Relaxed structures from a DFT study of interstitial H in amorphous In-Sn oxide (In:Sn = 5:1)

They can include metastable forms and reference structures, such as a clean host or a free molecule. Learned potentials proposed many of the starting structures, and made any amorphous part.

A periodic cell (HIn50O95Sn10, charge +1), relaxed in r2SCAN:
156
Lattice="12.6613 0 0 0 12.6613 0 0 0 12.6613" pbc="T T T"
In 12.621 8.524 0.109
O 3.903 10.905 0.142
In 10.33 6.044 0.219
O 3.954 3.7 0.254
In 4.296 5.761 0.303
O 1.982 8.967 0.492
In 11.453 12.45 0.492
In 7.015 8.044 0.625
O 10.602 8.219 0.617
In 9.159 2.181 0.833
Sn 0.746 4.959 0.82
O 7.901 10.167 0.825
In 1.749 11.209 0.785
O 0.847 0.584 1.01
O 12.282 10.597 0.976
O 2.377 6.071 1.128
O 5.023 8.551 1.067
In 7.146 4.766 1.355
O 8.516 6.464 1.387
O 7.999 0.555 1.546
O 10.829 1.178 1.944
O 11.693 5.33 1.876
O 1.43 3.531 2.091
O 5.436 5.832 2.137
In 6.085 1.028 2.209
In 3.453 2.941 2.204
In 4.408 10.326 2.221
O 5.743 3.142 2.32
O 8.737 3.595 2.268
In 2.106 7.754 2.341
O 0.071 8.218 2.372
O 3.981 0.956 2.506
In 0.218 1.913 2.496
O 6.119 11.481 2.569
O 2.443 10.999 2.674
Sn 7.838 10.545 2.828
O 7.271 8.527 2.91
In 11.523 9.897 2.893
O 9.705 11.133 2.998
In 8.798 7.101 3.438
O 3.668 8.54 3.395
In 5.48 7.442 3.544
In 10.105 3.789 3.739
O 1.382 6.256 3.72
In 12 6.689 3.682
In 10.488 0.284 3.92
In 5.557 4.359 3.983
O 10.462 8.405 3.973
O 12.111 11.582 4.002
In 2.879 12.586 4.018
O 1.457 1.432 4.075
O 7.23 5.738 4.105
O 6.924 0.909 4.182
O 11.527 2.353 4.153
O 3.402 3.649 4.263
O 10.206 5.742 4.28
O 4.385 10.856 4.433
O 4.419 6.002 4.644
O 7.514 10.557 4.98
Sn 2.457 5.374 5.131
In 5.888 12.036 5.121
O 0.806 9.243 5.254
In 3.022 9.464 5.253
O 8.952 3.432 5.495
O 9.35 0.689 5.597
O 5.991 3.157 5.62
O 5.586 8.207 5.634
In 0.438 2.256 5.689
O 8.439 7.555 5.738
O 2.05 11.562 5.695
O 4.188 0.609 5.755
Sn 7.572 1.884 5.806
O 0.784 4.469 5.91
Sn 0.13 11.071 5.882
In 8.085 5.386 5.992
O 11.992 7.045 5.96
O 2.701 7.378 6.085
In 3.931 2.709 6.177
In 10.307 8.444 6.182
H 11.627 6.233 6.349
O 12.306 0.29 6.421
Sn 7.183 9.058 6.37
O 10.943 10.466 6.531
In 4.726 6.535 6.701
O 6.921 0.125 6.848
O 3.426 4.814 6.852
In 9.034 11.736 6.853
O 2.08 2.074 7.143
In 0.977 8.028 7.05
O 3.552 10.083 7.237
O 6.427 5.387 7.263
In 3.287 12.211 7.347
O 11.909 2.771 7.406
O 8.766 9.718 7.354
O 9.607 5.338 7.453
In 9.903 3.24 7.645
O 7.794 2.709 7.698
In 0.621 4.416 8.028
O 0.464 9.869 7.956
O 4.711 2.484 8.133
O 6.326 9.879 8.069
O 10.731 7.787 8.308
In 0.047 0.802 8.366
Sn 6.222 3.793 8.543
O 4.44 7.429 8.566
O 1.171 6.718 8.672
O 8.837 12.645 8.708
Sn 4.481 9.477 8.846
In 11.115 9.862 8.821
O 1.861 12.442 8.777
O 7.615 7.603 8.927
In 6.714 0.29 9.009
In 2.834 2.364 9.146
Sn 9.253 6.435 9.099
O 4.709 12.038 9.151
O 2.131 4.279 9.44
O 11.766 4.92 9.391
O 11.741 11.849 9.412
In 3.138 6.014 9.484
O 10.058 2.518 9.602
O 7.858 4.953 9.701
O 0.679 2.149 9.787
O 5.062 4.909 9.793
Sn 7.512 9.536 9.812
In 1.151 10.725 9.842
O 6.527 2.281 10.019
O 9.469 9.954 10.02
In 12.217 6.894 10.066
O 3.012 9.774 10.171
In 10.091 0.257 10.34
In 6.162 6.659 10.262
O 5.585 8.899 10.487
O 7.039 11.402 10.547
O 12.451 9.046 10.638
In 8.404 3.231 10.806
In 11.635 3.325 10.801
O 10.189 6.694 10.817
O 3.364 1.609 11.043
In 4.066 12.235 11.198
O 3.68 6.892 11.303
O 7.95 8.39 11.484
O 1.721 11.971 11.481
O 11.628 1.173 11.602
O 8.703 1.26 11.623
In 1.203 1.429 11.723
In 5.303 2.536 11.815
In 3.804 8.899 11.967
In 9.598 9.548 12.11
O 9.854 11.614 12.129
O 0.525 3.471 12.198
O 10.025 3.948 12.196
O 12.598 6.405 12.173
O 6.293 6.224 12.308
In 7.604 12.184 12.422
O 5.634 0.551 12.461
O 7.164 3.342 12.533

A periodic cell (HIn50O95Sn10, charge +1), relaxed in HSE06:
156
Lattice="12.6613 0 0 0 12.6613 0 0 0 12.6613" pbc="T T T"
In 12.623 8.531 0.103
O 3.884 10.911 0.111
In 10.339 6.051 0.216
O 3.994 3.705 0.27
In 4.303 5.766 0.314
O 1.975 8.973 0.501
In 11.453 12.451 0.476
In 7.01 8.038 0.639
O 10.609 8.227 0.571
In 9.162 2.179 0.834
Sn 0.757 4.959 0.799
O 7.902 10.172 0.831
In 1.738 11.213 0.772
O 0.831 0.591 0.993
O 12.272 10.607 0.988
O 5.029 8.586 1.057
O 2.384 6.052 1.155
In 7.159 4.761 1.376
O 8.527 6.456 1.392
O 7.965 0.586 1.527
O 11.722 5.368 1.83
O 10.824 1.146 1.945
O 1.426 3.5 2.047
O 5.463 5.856 2.135
In 3.457 2.956 2.204
In 4.396 10.35 2.201
In 6.093 1.046 2.261
O 5.764 3.16 2.342
O 8.764 3.588 2.263
In 2.091 7.747 2.341
O 0.064 8.234 2.382
O 4.001 0.992 2.542
In 0.219 1.897 2.501
O 6.113 11.483 2.541
O 2.464 11.059 2.644
Sn 7.805 10.522 2.828
O 7.263 8.503 2.903
In 11.49 9.893 2.886
O 9.664 11.117 3.012
In 8.789 7.077 3.45
O 3.649 8.56 3.38
In 5.452 7.458 3.537
O 1.369 6.257 3.724
In 11.995 6.69 3.659
In 10.079 3.765 3.774
In 10.47 0.26 3.912
In 5.558 4.366 3.999
O 10.443 8.396 3.967
O 12.067 11.547 4.031
In 2.886 12.598 4.034
O 1.436 1.414 4.084
O 11.518 2.341 4.141
O 7.253 5.703 4.124
O 6.921 0.894 4.211
O 10.228 5.725 4.239
O 3.399 3.654 4.25
O 4.378 10.871 4.431
O 4.411 6.004 4.619
O 7.44 10.528 4.942
Sn 2.449 5.367 5.115
In 5.879 12.035 5.147
O 0.833 9.259 5.283
In 3.022 9.477 5.255
O 8.939 3.423 5.516
O 9.34 0.667 5.59
O 5.982 3.135 5.608
O 5.597 8.175 5.634
In 0.427 2.243 5.696
O 8.441 7.552 5.749
O 2.053 11.566 5.705
O 4.184 0.609 5.781
Sn 7.564 1.878 5.827
O 0.793 4.456 5.913
O 11.986 7.07 5.95
Sn 0.136 11.069 5.893
In 8.071 5.384 6.018
O 2.695 7.375 6.066
In 3.927 2.713 6.182
In 10.301 8.462 6.18
H 11.631 6.258 6.334
Sn 7.176 9.058 6.347
O 12.324 0.281 6.437
O 10.967 10.458 6.572
In 4.71 6.512 6.681
O 3.432 4.803 6.801
O 6.931 0.125 6.86
In 9.065 11.76 6.896
In 0.982 8.015 7.049
O 2.077 2.088 7.154
O 3.6 10.088 7.231
O 6.411 5.373 7.261
O 8.751 9.749 7.289
O 11.895 2.765 7.4
In 3.302 12.197 7.363
O 9.594 5.331 7.466
O 7.788 2.726 7.7
In 9.902 3.247 7.661
In 0.629 4.393 8.019
O 0.479 9.846 7.978
O 4.703 2.535 8.138
O 6.324 9.828 8.078
O 10.72 7.794 8.296
In 0.065 0.785 8.374
O 4.381 7.396 8.529
Sn 6.22 3.802 8.556
O 8.827 0.004 8.731
O 1.181 6.732 8.683
Sn 4.482 9.386 8.822
In 11.139 9.849 8.848
O 1.859 12.412 8.767
In 6.714 0.299 9.027
O 7.643 7.593 8.951
Sn 9.282 6.446 9.096
In 2.841 2.369 9.15
O 4.717 12.155 9.153
O 2.155 4.284 9.399
O 11.797 4.914 9.383
O 11.72 11.856 9.402
In 3.139 6.017 9.53
O 10.049 2.54 9.613
O 7.874 4.967 9.713
O 0.683 2.142 9.779
O 5.083 4.942 9.799
Sn 7.498 9.518 9.827
In 1.175 10.705 9.838
O 6.53 2.304 10.025
O 9.458 9.916 10.004
In 12.246 6.88 10.073
O 3.059 9.794 10.155
In 10.093 0.272 10.347
In 6.243 6.621 10.286
O 5.585 8.832 10.461
O 7.043 11.381 10.549
O 12.47 9.048 10.636
In 8.406 3.245 10.82
In 11.632 3.334 10.795
O 10.219 6.669 10.805
O 3.341 1.62 11.05
In 4.056 12.251 11.18
O 3.625 6.896 11.344
O 7.94 8.396 11.503
O 1.697 11.965 11.473
O 11.624 1.179 11.599
O 8.705 1.267 11.632
In 1.192 1.433 11.713
In 5.318 2.528 11.829
In 3.803 8.905 11.966
In 9.579 9.561 12.105
O 9.853 11.616 12.117
O 0.536 3.493 12.162
O 10.032 3.954 12.193
O 12.64 6.425 12.158
O 6.286 6.236 12.323
O 5.627 0.544 12.413
In 7.589 12.193 12.421
O 7.164 3.365 12.534

A periodic cell (HIn50O95Sn10, charge -1), relaxed in r2SCAN:
156
Lattice="12.6613 0 0 0 12.6613 0 0 0 12.6613" pbc="T T T"
In 12.621 8.499 0.145
O 3.931 10.887 0.123
O 3.959 3.711 0.26
In 4.288 5.776 0.311
In 10.347 6.03 0.27
O 1.989 8.963 0.503
In 11.453 12.44 0.461
In 7.017 8.032 0.63
O 10.593 8.231 0.65
In 9.21 2.181 0.83
O 7.927 10.155 0.831
In 1.763 11.206 0.765
Sn 0.731 4.948 0.876
O 0.852 0.576 0.98
O 5.022 8.534 1.047
O 12.296 10.593 0.968
O 2.366 6.077 1.131
In 7.16 4.756 1.37
O 8.513 6.457 1.391
O 8.024 0.566 1.523
O 10.859 1.158 1.94
O 11.686 5.274 1.963
O 1.455 3.508 2.097
O 5.449 5.835 2.136
In 6.12 1.031 2.202
In 3.482 2.938 2.203
In 4.434 10.318 2.199
O 5.774 3.142 2.322
O 8.754 3.578 2.284
In 2.103 7.76 2.364
O 0.062 8.185 2.402
O 4.016 0.954 2.478
In 0.245 1.884 2.495
O 6.147 11.482 2.524
O 2.478 11.012 2.643
Sn 7.861 10.547 2.828
O 7.275 8.527 2.9
In 11.522 9.883 2.889
O 9.721 11.159 2.989
In 8.822 7.118 3.433
O 3.695 8.537 3.387
In 5.509 7.45 3.55
In 10.184 3.814 3.706
O 1.426 6.241 3.714
In 10.536 0.282 3.948
In 12.041 6.72 3.882
In 5.604 4.364 3.983
O 10.43 8.435 3.966
O 12.135 11.566 3.987
In 2.928 12.584 3.998
O 1.516 1.437 4.051
O 11.566 2.337 4.15
O 7.249 5.754 4.103
O 6.978 0.884 4.169
O 3.474 3.653 4.237
O 10.176 5.749 4.298
O 4.432 10.847 4.396
O 4.471 6.01 4.642
O 7.523 10.537 4.963
Sn 2.528 5.377 5.114
In 5.924 12.023 5.131
O 0.903 9.285 5.173
In 3.076 9.476 5.263
O 9 3.414 5.471
O 9.388 0.667 5.628
O 6.044 3.14 5.597
O 5.616 8.221 5.649
O 4.25 0.6 5.712
In 0.517 2.235 5.709
O 2.091 11.577 5.665
Sn 7.622 1.871 5.796
O 0.905 4.421 5.849
O 8.464 7.549 5.754
Sn 0.171 11.059 5.872
In 8.16 5.379 5.972
O 12.009 7.084 5.979
O 2.743 7.373 6.085
In 4.001 2.7 6.157
In 10.378 8.357 6.222
O 12.4 0.299 6.369
Sn 7.229 9.056 6.381
O 10.98 10.472 6.552
In 4.777 6.532 6.705
O 6.948 0.127 6.843
O 3.511 4.798 6.822
In 9.092 11.746 6.929
In 0.938 7.993 6.954
O 2.215 1.93 7.08
O 6.47 5.37 7.237
O 3.605 10.157 7.215
O 11.965 2.904 7.343
In 3.224 12.306 7.325
O 8.809 9.711 7.352
O 9.552 5.301 7.527
In 9.947 3.215 7.642
O 7.822 2.688 7.695
In 0.514 4.614 7.924
O 0.486 9.818 7.928
O 4.734 2.48 8.134
O 6.344 9.892 8.076
In 12.557 0.729 8.412
H 10.74 0.868 8.384
O 10.718 7.76 8.398
Sn 6.241 3.793 8.534
O 4.438 7.435 8.553
O 1.16 6.738 8.651
O 1.765 12.412 8.74
Sn 4.477 9.485 8.821
In 11.13 9.812 8.849
O 8.694 12.492 8.825
O 7.603 7.613 8.933
In 6.642 0.285 9.01
In 2.779 2.398 9.091
Sn 9.232 6.426 9.143
O 4.661 12.073 9.143
O 2.067 4.304 9.306
O 11.759 4.962 9.426
In 3.112 6.015 9.452
O 11.83 11.638 9.641
O 10.003 2.7 9.657
O 7.782 4.991 9.75
O 0.677 2.121 9.77
O 5.028 4.907 9.758
Sn 7.49 9.544 9.836
In 1.154 10.699 9.837
O 6.53 2.294 10.023
O 9.448 9.921 10.029
In 12.198 6.905 10.086
O 3.002 9.739 10.149
In 10.118 0.287 10.287
In 6.143 6.647 10.253
O 5.561 8.879 10.473
O 6.918 11.369 10.613
O 12.48 8.964 10.684
In 8.385 3.274 10.846
In 11.657 3.352 10.803
O 10.154 6.665 10.874
O 3.37 1.644 10.996
In 4.084 12.257 11.207
O 3.649 6.874 11.291
O 7.933 8.386 11.494
O 1.794 11.981 11.471
O 11.623 1.189 11.589
O 8.726 1.272 11.61
In 1.214 1.428 11.693
In 5.285 2.556 11.788
In 3.802 8.888 11.948
In 9.597 9.541 12.111
O 9.844 11.617 12.11
O 0.546 3.48 12.206
O 12.56 6.374 12.235
O 10.043 3.942 12.259
O 6.275 6.222 12.302
In 7.625 12.201 12.403
O 5.633 0.584 12.464
O 7.141 3.35 12.541

A periodic cell (HIn50O95Sn10, charge -1), relaxed in HSE06:
156
Lattice="12.6613 0 0 0 12.6613 0 0 0 12.6613" pbc="T T T"
In 12.624 8.499 0.135
O 3.912 10.889 0.1
O 3.996 3.714 0.275
In 4.294 5.777 0.314
In 10.361 6.029 0.267
In 11.458 12.44 0.447
O 1.98 8.967 0.512
In 7.012 8.022 0.638
O 10.603 8.234 0.6
In 9.22 2.179 0.826
Sn 0.743 4.947 0.847
O 7.927 10.156 0.838
In 1.752 11.207 0.756
O 0.836 0.585 0.968
O 5.029 8.567 1.041
O 12.287 10.602 0.979
O 2.377 6.059 1.154
In 7.172 4.745 1.39
O 8.521 6.445 1.391
O 7.99 0.601 1.502
O 10.853 1.131 1.935
O 11.718 5.313 1.899
O 1.452 3.481 2.052
O 5.475 5.857 2.128
In 3.486 2.955 2.202
In 4.422 10.343 2.182
In 6.13 1.049 2.256
O 5.795 3.16 2.344
O 8.777 3.566 2.278
In 2.086 7.751 2.364
O 0.055 8.206 2.415
O 4.037 0.993 2.514
In 0.243 1.876 2.5
O 6.142 11.484 2.5
O 2.497 11.075 2.618
Sn 7.829 10.522 2.826
O 7.264 8.501 2.893
In 11.488 9.884 2.884
O 9.678 11.149 2.998
In 8.811 7.091 3.44
O 3.671 8.559 3.372
In 5.474 7.466 3.533
O 1.411 6.243 3.72
In 10.145 3.783 3.751
In 10.509 0.264 3.934
In 12.032 6.732 3.866
In 5.602 4.371 3.999
O 10.397 8.435 3.951
O 12.085 11.537 4.023
In 2.933 12.602 4.012
O 1.489 1.424 4.063
O 11.549 2.322 4.136
O 7.272 5.714 4.117
O 6.976 0.872 4.2
O 3.47 3.661 4.226
O 10.205 5.733 4.244
O 4.424 10.865 4.393
O 4.463 6.016 4.617
O 7.452 10.51 4.925
Sn 2.52 5.373 5.102
O 0.927 9.308 5.201
In 5.914 12.025 5.157
In 3.074 9.494 5.265
O 8.98 3.41 5.495
O 9.376 0.646 5.62
O 6.036 3.122 5.586
O 5.623 8.195 5.642
O 4.247 0.604 5.732
In 0.506 2.223 5.724
O 2.091 11.591 5.673
Sn 7.611 1.864 5.824
O 8.46 7.541 5.763
O 0.919 4.412 5.86
O 11.995 7.137 5.948
Sn 0.177 11.062 5.887
In 8.132 5.379 6.001
O 2.733 7.372 6.064
In 3.999 2.708 6.165
In 10.365 8.381 6.219
O 12.417 0.291 6.403
Sn 7.221 9.056 6.354
O 11.006 10.473 6.602
In 4.758 6.523 6.687
O 3.518 4.796 6.778
O 6.951 0.13 6.858
In 0.936 7.98 6.948
In 9.139 11.763 6.966
O 2.22 1.941 7.089
O 6.446 5.363 7.238
O 3.653 10.17 7.208
O 11.947 2.917 7.327
O 8.8 9.734 7.279
In 3.233 12.301 7.335
O 9.537 5.304 7.533
O 7.815 2.708 7.698
In 9.945 3.236 7.661
In 0.535 4.588 7.93
O 0.508 9.788 7.947
O 4.726 2.53 8.139
O 6.35 9.842 8.081
In 12.57 0.704 8.439
H 10.763 0.873 8.434
O 10.711 7.758 8.392
Sn 6.24 3.804 8.55
O 4.386 7.422 8.521
O 1.161 6.725 8.642
O 1.776 12.392 8.738
Sn 4.481 9.429 8.803
O 8.703 12.513 8.834
In 11.163 9.783 8.883
In 6.654 0.285 9.027
O 7.627 7.599 8.961
In 2.789 2.398 9.096
Sn 9.251 6.428 9.144
O 4.674 12.152 9.149
O 2.103 4.306 9.28
O 11.791 4.947 9.423
In 3.112 6.024 9.483
O 9.993 2.725 9.661
O 11.843 11.613 9.654
O 0.689 2.115 9.763
O 5.045 4.946 9.757
O 7.795 4.99 9.751
Sn 7.484 9.525 9.848
In 1.173 10.687 9.831
O 6.528 2.308 10.026
O 9.443 9.892 10.014
In 12.22 6.884 10.088
O 3.04 9.762 10.139
In 10.124 0.28 10.297
In 6.196 6.627 10.268
O 5.562 8.834 10.452
O 6.946 11.349 10.609
O 12.501 8.946 10.676
In 11.649 3.35 10.798
In 8.384 3.277 10.855
O 10.177 6.628 10.864
O 3.353 1.654 11.005
In 4.061 12.267 11.191
O 3.603 6.881 11.321
O 7.927 8.393 11.512
O 1.78 11.981 11.47
O 11.625 1.186 11.58
O 8.733 1.274 11.614
In 1.208 1.433 11.687
In 5.296 2.541 11.801
In 3.8 8.892 11.948
In 9.579 9.554 12.109
O 9.844 11.618 12.107
O 0.55 3.494 12.174
O 12.604 6.391 12.209
O 10.045 3.935 12.259
O 6.262 6.241 12.305
O 5.623 0.568 12.415
In 7.61 12.211 12.402
O 7.135 3.375 12.535

A periodic cell (HIn50O95Sn10, charge +1), relaxed in r2SCAN:
156
Lattice="12.6613 0 0 0 12.6613 0 0 0 12.6613" pbc="T T T"
O 3.909 10.891 0.134
In 12.641 8.491 0.159
O 3.979 3.689 0.257
In 4.279 5.758 0.309
In 10.343 5.999 0.279
O 1.995 8.947 0.528
In 11.462 12.448 0.477
In 7.009 8.038 0.62
O 10.618 8.199 0.652
In 9.176 2.185 0.847
O 7.947 10.165 0.828
In 1.766 11.201 0.782
Sn 0.732 4.929 0.881
O 0.861 0.57 1.005
O 5.021 8.541 1.05
O 12.301 10.592 0.952
O 2.366 6.063 1.149
In 7.128 4.742 1.337
O 8.493 6.441 1.358
O 8.021 0.551 1.544
O 10.852 1.18 1.931
O 11.673 5.26 1.95
O 1.462 3.512 2.121
O 5.434 5.826 2.14
In 6.115 1.022 2.212
In 3.487 2.946 2.215
In 4.429 10.313 2.212
O 5.768 3.139 2.335
O 8.75 3.609 2.278
In 2.103 7.742 2.388
O 0.07 8.196 2.434
O 4.013 0.958 2.486
In 0.251 1.885 2.506
O 6.147 11.472 2.56
O 2.472 11.008 2.666
In 11.542 9.924 2.84
Sn 7.867 10.54 2.823
O 7.264 8.531 2.897
O 9.72 11.167 3.016
In 8.784 7.079 3.377
O 3.692 8.532 3.401
In 5.499 7.436 3.557
In 10.179 3.836 3.697
O 1.386 6.251 3.773
O 10.384 8.458 3.821
In 10.502 0.318 3.914
In 12.019 6.74 3.893
O 12.144 11.625 3.942
In 5.589 4.366 3.996
In 2.926 12.591 4.003
O 1.499 1.434 4.086
O 11.56 2.363 4.149
O 7.23 5.757 4.116
O 6.96 0.896 4.181
O 3.438 3.654 4.276
O 10.177 5.777 4.297
O 4.42 10.854 4.412
O 4.449 6.006 4.67
O 7.561 10.556 5.006
In 5.914 12.029 5.123
Sn 2.504 5.378 5.16
O 0.894 9.315 5.189
In 3.087 9.467 5.274
O 8.997 3.449 5.48
O 9.378 0.723 5.602
O 6.014 3.15 5.62
O 5.594 8.227 5.649
O 4.241 0.612 5.739
In 0.484 2.27 5.7
O 8.45 7.575 5.704
O 2.093 11.61 5.69
Sn 7.604 1.902 5.789
Sn 0.18 11.127 5.809
O 0.842 4.452 5.915
In 10.287 8.609 5.927
In 8.168 5.416 5.982
O 11.852 7.239 6.056
O 2.718 7.38 6.114
In 3.966 2.698 6.176
O 12.341 0.324 6.409
Sn 7.211 9.043 6.385
O 10.969 10.564 6.442
In 4.779 6.538 6.727
O 6.944 0.116 6.848
In 9.001 11.749 6.808
O 3.475 4.814 6.878
In 0.923 8.028 6.954
O 2.15 1.961 7.151
O 6.482 5.38 7.25
O 3.635 10.15 7.213
O 8.87 9.686 7.307
In 3.276 12.282 7.343
O 11.944 2.799 7.416
In 9.92 3.209 7.625
O 9.565 5.302 7.554
O 7.814 2.681 7.694
H 11.128 7.129 7.655
O 0.411 9.829 7.947
In 0.515 4.547 8
O 4.725 2.474 8.138
O 6.41 9.867 8.085
In 0.102 0.791 8.366
O 10.758 7.629 8.429
Sn 6.242 3.786 8.536
O 1.102 6.742 8.643
O 4.463 7.479 8.574
In 11.074 9.928 8.677
O 8.863 12.582 8.7
O 1.846 12.343 8.779
Sn 4.512 9.576 8.859
In 6.745 0.253 9.017
O 7.6 7.547 8.985
In 2.838 2.474 9.142
Sn 9.163 6.302 9.236
O 4.733 11.938 9.176
O 2.051 4.341 9.403
In 3.091 6.061 9.412
O 11.743 11.843 9.386
O 11.724 4.934 9.455
O 10.08 2.486 9.594
O 5.011 4.902 9.726
O 0.718 2.137 9.794
O 7.793 4.856 9.756
Sn 7.538 9.496 9.845
In 1.124 10.659 9.852
O 6.535 2.236 10.011
O 9.531 9.793 9.973
In 12.211 6.891 10.151
O 2.988 9.714 10.157
In 10.119 0.253 10.323
In 6.014 6.69 10.26
O 5.588 8.94 10.502
O 7.118 11.378 10.545
O 12.466 9.007 10.698
In 8.412 3.151 10.811
In 11.655 3.299 10.814
O 10.152 6.658 10.897
O 3.382 1.616 11.01
In 4.053 12.233 11.201
O 3.706 6.876 11.265
O 7.971 8.398 11.513
O 1.738 11.953 11.474
O 8.736 1.216 11.637
O 11.657 1.155 11.585
In 1.229 1.415 11.721
In 5.31 2.506 11.809
In 3.788 8.889 11.963
In 9.659 9.507 12.091
O 9.896 11.571 12.085
O 0.537 3.454 12.228
O 10.031 3.9 12.206
O 12.58 6.369 12.24
O 6.27 6.218 12.292
O 5.65 0.519 12.443
In 7.632 12.153 12.432
O 7.17 3.297 12.539

A periodic cell (HIn50O95Sn10, charge +1), relaxed in HSE06:
156
Lattice="12.6613 0 0 0 12.6613 0 0 0 12.6613" pbc="T T T"
In 12.642 8.497 0.142
O 3.884 10.893 0.114
O 4.019 3.689 0.272
In 4.294 5.755 0.311
In 10.354 6.001 0.283
O 1.985 8.949 0.533
In 11.473 12.452 0.461
In 7.005 8.028 0.623
O 10.63 8.216 0.615
In 9.186 2.183 0.847
Sn 0.748 4.934 0.844
O 7.941 10.182 0.833
In 1.756 11.207 0.774
O 0.85 0.584 0.989
O 5.03 8.577 1.043
O 12.298 10.602 0.959
O 2.381 6.051 1.159
In 7.143 4.732 1.357
O 8.504 6.43 1.363
O 7.984 0.591 1.527
O 10.849 1.151 1.928
O 11.708 5.295 1.875
O 1.463 3.49 2.068
O 5.466 5.849 2.131
In 3.492 2.966 2.219
In 4.418 10.338 2.197
In 6.126 1.048 2.279
O 8.773 3.597 2.276
O 5.786 3.162 2.364
In 2.086 7.732 2.382
O 4.035 0.998 2.524
In 0.25 1.885 2.505
O 0.064 8.211 2.45
O 6.137 11.479 2.538
O 2.492 11.067 2.64
In 11.495 9.915 2.815
Sn 7.83 10.519 2.822
O 7.257 8.506 2.884
O 9.674 11.153 3.018
In 8.776 7.057 3.389
O 3.67 8.548 3.384
In 5.47 7.451 3.541
In 10.139 3.807 3.748
O 1.38 6.253 3.78
O 10.36 8.459 3.824
In 10.478 0.294 3.896
In 12.022 6.755 3.893
In 5.592 4.376 4.02
O 12.089 11.583 3.963
In 2.932 12.61 4.012
O 1.474 1.424 4.087
O 11.547 2.353 4.133
O 7.258 5.72 4.133
O 6.957 0.881 4.22
O 10.213 5.764 4.243
O 3.437 3.662 4.271
O 4.412 10.869 4.413
O 4.446 6.013 4.652
O 7.489 10.528 4.959
Sn 2.502 5.375 5.152
O 0.92 9.33 5.228
In 5.905 12.024 5.154
In 3.086 9.476 5.271
O 8.98 3.445 5.509
O 9.367 0.695 5.588
O 6.009 3.127 5.611
O 5.603 8.2 5.64
In 0.473 2.263 5.704
O 8.452 7.569 5.716
O 2.085 11.623 5.686
O 4.239 0.611 5.763
Sn 7.597 1.892 5.82
Sn 0.179 11.13 5.803
O 0.858 4.441 5.923
In 10.281 8.63 5.924
In 8.143 5.417 6.015
O 11.846 7.274 6.048
O 2.711 7.376 6.103
In 3.966 2.706 6.185
O 12.358 0.318 6.422
Sn 7.204 9.048 6.352
O 11.005 10.548 6.503
In 4.762 6.537 6.721
O 3.488 4.814 6.839
O 6.956 0.106 6.868
In 9.045 11.771 6.858
In 0.925 8.02 6.96
O 2.151 1.975 7.152
O 8.852 9.716 7.236
O 3.67 10.155 7.202
O 6.458 5.368 7.25
In 3.272 12.263 7.338
O 11.927 2.801 7.404
O 9.55 5.305 7.567
O 7.81 2.695 7.697
In 9.917 3.226 7.653
H 11.116 7.137 7.66
In 0.526 4.523 7.999
O 0.441 9.798 7.989
O 4.72 2.51 8.146
O 6.419 9.813 8.086
In 0.117 0.774 8.371
O 10.754 7.618 8.442
Sn 6.242 3.793 8.554
O 1.106 6.736 8.646
O 4.435 7.479 8.563
In 11.126 9.905 8.731
O 8.862 12.611 8.72
O 1.858 12.33 8.773
Sn 4.521 9.561 8.85
In 6.746 0.241 9.039
O 7.61 7.526 9.03
In 2.84 2.472 9.14
O 4.746 11.934 9.181
Sn 9.163 6.291 9.252
O 2.08 4.343 9.364
O 11.748 4.92 9.447
In 3.085 6.073 9.435
O 11.737 11.853 9.384
O 10.073 2.498 9.606
O 7.809 4.832 9.749
O 5.022 4.931 9.72
O 0.721 2.129 9.78
Sn 7.536 9.482 9.852
In 1.155 10.65 9.853
O 6.531 2.235 10.013
O 9.526 9.776 9.953
In 12.219 6.876 10.143
O 3.014 9.717 10.154
In 10.121 0.26 10.332
In 6.007 6.699 10.265
O 5.59 8.925 10.489
O 7.147 11.363 10.543
O 12.469 9.011 10.685
In 8.408 3.146 10.826
In 11.646 3.303 10.813
O 10.167 6.614 10.896
O 3.368 1.616 11.005
In 4.04 12.235 11.186
O 3.694 6.88 11.283
O 7.973 8.421 11.533
O 1.721 11.953 11.47
O 8.739 1.215 11.647
O 11.658 1.162 11.58
In 1.223 1.422 11.708
In 5.32 2.487 11.819
In 3.786 8.893 11.968
In 9.643 9.53 12.09
O 9.906 11.576 12.081
O 0.552 3.475 12.183
O 10.031 3.89 12.208
O 12.631 6.397 12.205
O 6.264 6.241 12.285
O 5.639 0.498 12.38
In 7.612 12.163 12.437
O 7.16 3.316 12.538
